Crystal  Case  Functional  Remark  Result
fluorinated rutile TiO2(110) with terminal and bridging F coverages of 5.2 and 5.2 nm⁻²  surface F atom (bonded to Ti; level with the surface's top heavy atom; one of 6 alike)  r²SCAN ΔSCF on r²SCAN+rVV10 geometries  its lab check passed, but had no case like this; one of several forms of this termination; the surface is metastable, as it has a lower form  F 1s ionization potential (IP, relative to vacuum, aligned to one experimental line) 690.75 eV
bare a-InGaZnO4 surface  F atom (bonded to Mo, and to Zn of the surface) of intact adsorbed MoF6, coverage 0.86 per nm²  HSE06 ΔSCF on r²SCAN+rVV10 geometries  its lab check passed, but had no case like this; one small patch, and a learned potential made the glass; partly dissociated, with a bond stretched by over 18%; a bond of the surface opens  F 1s XPS binding energy referred to the vacuum level of the surface before adsorption and calibrated to a single measured peak 690.96 eV
amorphous HfO2 with a surface OH density of 6.7 nm⁻²  F atom (bonded to H; accepting an H bond from O) of intact adsorbed HF, coverage 0.84 per nm²  r²SCAN ΔSCF on r²SCAN+rVV10 geometries  its lab check passed, but had no case like this; one small patch, and a learned potential made the glass; partly dissociated, with a bond stretched by over 18%; at best metastable, as a reacted form is lower  F 1s XPS binding energy referred to the vacuum level of the surface before adsorption and calibrated to a single measured peak 689.26 eV
gaseous bromine trifluoride (BrF3)  F atom (bonded to Br; F-Br 1.74 Å), isolated molecule  HSE06 ΔSCF on r²SCAN+rVV10 geometries  -  F 1s ionization potential (IP, relative to vacuum, aligned to one experimental line) 693.95 eV; EB(F 1s) − EB(F 1s, F bonded to H in HF gas) -0.36 eV
F–Si(100)(2×1) with one Si–F bond per dimer atom  surface F atom (bonded to Si, and to Al of the adsorbate; level with the adsorbate-free surface's top heavy atom) beside reacted AlMe3 (split into C2H6AlF (with F from the slab, on F) and CH3 (on Si)), coverage 0.85 per nm²  r²SCAN ΔSCF on r²SCAN+rVV10 geometries  its lab check passed, but had no case like this; other products may be lower  F 1s XPS binding energy referred to the vacuum level of the surface before adsorption and calibrated to a single measured peak 692.96 eV
β-Si3N4(0001) with 6.0 NH2 and 6.0 NH per nm²  F atom (in F4H2MoN; bonded to Mo; accepting an H bond from N; one of 3 alike) of the adsorbed product of the step N-MoF5* + NH3 → N-MoF4(NH2)* + HF (earlier: MoF6 binds at N-H and loses F as HF), coverage 0.67 per nm²  PBEsol ΔSCF on r²SCAN+rVV10 geometries  its lab check passed, but had no case like this; the product may have lower forms  F 1s XPS binding energy referred to the vacuum level of the surface before adsorption and calibrated to a single measured peak 687.77 eV
gaseous difluoromethane (CH2F2)  F atom (bonded to C; one of 2 alike), isolated molecule  PBEsol ΔSCF on r²SCAN+rVV10 geometries  -  F 1s ionization potential (IP, relative to vacuum, aligned to one experimental line) 693.76 eV; EB(F 1s) − EB(F 1s, F bonded to H in HF gas) -0.55 eV
pristine TiN (100) facet  F atom (bonded to Ti of the surface; one of 3 alike) of reacted ClF3 (split into Cl (on Ti) and 3 × F (on Ti)), coverage 0.86 per nm²  r²SCAN ΔSCF on r²SCAN+rVV10 geometries  its lab check passed, but had no case like this; other products may be lower  binding energy Eb of the fluorine 1s level with respect to the Fermi energy after calibration to one experimental line 683.93 eV
gaseous tungsten hexafluoride (WF6)  F atom (bonded to W; one of 6 alike), isolated molecule  PBEsol ΔSCF on r²SCAN+rVV10 geometries  its lab check passed, but lacked some of these elements  F 1s ionization potential (IP, relative to vacuum, aligned to one experimental line) 693.34 eV; EB(F 1s) − EB(F 1s, F bonded to H in HF gas) -0.97 eV
bare Mo(110)  F atom (bonded to N; one of 3 alike) of intact adsorbed NF3, coverage 0.89 per nm²  RPBE ΔSCF on r²SCAN+rVV10 geometries  its lab check passed, but had no case like this; at best metastable, as a reacted form is lower  binding energy Eb of the fluorine 1s level with respect to the Fermi energy after calibration to one experimental line 685.93 eV
hydroxyl-covered (0001) face of alpha-Al2O3 bearing 15.3 bridged OH groups per square nanometre  F atom (bonded to W) of intact adsorbed WF6, coverage 0.73 per nm²  PBEsol ΔSCF on r²SCAN+rVV10 geometries  its lab check passed, but had no case like this; a bond of the surface opens; less sure, as electrons probably drifted into a level that the hole pulls down  F 1s XPS binding energy referred to the vacuum level of the surface before adsorption and calibrated to a single measured peak 689.90 eV
bare cubic TaN(100), distorted  F atom (bonded to Mo; 3.4 Å above the adsorbate-free surface's top heavy atom) of intact adsorbed MoF6, coverage 0.65 per nm²  PBEsol ΔSCF on r²SCAN+rVV10 geometries  its lab check passed, but had no case like this; the thin slab distorts; the surface is metastable, as it has a lower form; the slab is probably too thin, so it may be 0.4 eV off; at best metastable, as a reacted form is lower  binding energy Eb of the fluorine 1s level with respect to the Fermi energy after calibration to one experimental line 682.92 eV
(101) surface of α-cristobalite SiO2 with a single-silanol density of 4.9 nm⁻²  F atom (bonded to Al) of intact adsorbed AlF3, coverage 0.61 per nm²  HSE06 ΔSCF on r²SCAN+rVV10 geometries  its lab check passed, but had no case like this  F 1s XPS binding energy referred to the vacuum level of the surface before adsorption and calibrated to a single measured peak 691.06 eV
pristine RuAl (110) facet  F atom (bonded to Mo, and to Al of the surface; F-Mo 2.09 Å, F-surface Al 1.85 Å; one of 2 alike) of intact adsorbed MoF6, coverage 1.00 per nm²  RPBE ΔSCF on r²SCAN+rVV10 geometries  its lab check passed, but had no case like this; partly dissociated, with a bond stretched by over 18%; at best metastable, as a reacted form is lower  binding energy Eb of the fluorine 1s level with respect to the Fermi energy after calibration to one experimental line 684.70 eV
pristine NiAl (110) facet  F atom (bonded to Al of the surface; one of 2 alike) of reacted ClF3 (split into Cl (on Al and Ni) and 3 × F (on Al)), coverage 1.08 per nm²  r²SCAN ΔSCF on r²SCAN+rVV10 geometries  its lab check passed, but had no case like this; other products may be lower  binding energy Eb of the fluorine 1s level with respect to the Fermi energy after calibration to one experimental line 683.27 eV
bare (001) surface of C54-TiSi2  F atom (bonded to Si and Ti of the surface; one of 2 alike) of reacted octafluorocyclobutane (split into F (on Ti), C4F5 (on Ti) and 2 × F (on Si and Ti)), coverage 0.64 per nm²  RPBE ΔSCF on r²SCAN+rVV10 geometries  its lab check passed, but had no case like this; the thin slab distorts; the surface is metastable, as it has a lower form; other products may be lower  binding energy Eb of the fluorine 1s level with respect to the Fermi energy after calibration to one experimental line 685.08 eV